DFT results

Formula & Symmetry & System & Method & Remark & Result \\
\hline
diamond cubic Si & Fd-3m & interstitial Si, charge -1, spin 1/2, about C2v symmetry, nucleus: Si with 5 Si at 2.35 to 2.46 Å, 2.46 Å from the atom with the most spin, mean of 2 alike & PBEsol on HSE06 geometries & probably depends on the cell's size; sensitive to the k-mesh & atomic spin population (Voronoi partitioning) 0.022 electrons \\
β-silicon nitride & - & interstitial platinum, charge +1, spin 1/2, about Ci symmetry, nucleus: Si with 4 N at 1.71 to 1.77 Å, 2.84 Å from the atom with the most spin, mean of 2 alike & PBEsol on HSE06 geometries & - & atomic spin population (Voronoi partitioning) -0.001 electrons \\
monoclinic ZrO2 & P21/c & F on O's site next to interstitial H, charge +1, spin 1/2, on the O site with 3 Zr at a mean 2.09 Å, about C1 symmetry, nucleus: Zr with 7 O at 2.05 to 2.25 Å, 3.34 Å from the atom with the most spin & DD-PBE0 on HSE06 geometries & this charge is never the stable one & atomic spin population (Voronoi partitioning) 0.027 electrons \\
4H-silicon carbide & - & substitutional tungsten on the silicon site, 4H polytype, charge +1, spin 1/2, on the quasi-cubic site of Si, about Cs symmetry, nucleus: Si with 4 C at 1.88 to 1.89 Å, 3.18 Å from the atom with the most spin & HSE06 & - & atomic spin population (Voronoi partitioning) 0.023 electrons; atomic s spin population ρs (PAW sphere) 0.007 electrons; atomic p spin population ρp (PAW sphere) 0.012 electrons; d-orbital spin population in the atom's PAW sphere 0.001 electrons \\
ordered Hf0.5Zr0.5O2 & Pc & hafnium-site vacancy, polar orthorhombic phase, Hf and Zr in alternate (001) planes, charge -3, spin 1/2, about C1 symmetry, nucleus: Hf with 7 O at 2.02 to 2.24 Å, 2.11 Å from the atom with the most spin & DD-PBE0 on HSE06 geometries & this charge is never the stable one & atomic spin population (Voronoi partitioning) -0.011 electrons \\
IGZO (InGaZnO4) & P2/m & interstitial fluorine neighboring substitutional tin on the gallium site, Ga and Zn ordered in rows, charge +1, spin 1/2, about Cs symmetry, nucleus: Ga with 5 O at 1.90 to 2.01 Å, 2.01 Å from the atom with the most spin & DD-PBE0 on HSE06 geometries & - & atomic spin population (Voronoi partitioning) -0.012 electrons \\
rutile SnO2 & P42/mnm & Mg on Sn's site, charge +1, spin 3/2, about Cs symmetry, nucleus: Sn with 6 O at 2.00 to 2.18 Å, 2.18 Å from the atom with the most spin, mean of 2 alike & PBEsol on HSE06 geometries & a lower, rearranged state exists; the ground state is unsure; not a gapped ground state in this method & atomic spin population (Voronoi partitioning) -0.007 electrons \\
monoclinic hafnium oxide & - & oxygen-site vacancy neighboring substitutional carbon on the oxygen site, charge -1, spin 1/2, on the O site with 4 Hf at a mean 2.20 Å and the O site with 3 Hf at a mean 2.08 Å, about C1 symmetry, nucleus: Hf with 5 O at 2.06 to 2.30 Å and 1 C at 2.09 Å, 3.43 Å from the atom with the most spin & DD-PBE0 on HSE06 geometries & - & atomic spin population (Voronoi partitioning) 0.150 electrons \\